Computed values

According to RPBE, an individual Ag adatom on Cu(110) at +3% (tensile) in-plane biaxial strain (remark: the same calculation in r2SCAN+rVV10 missed its lab check on metal adatoms) has an adsorption energy from the free atom (negative if bound) of -2.158 eV.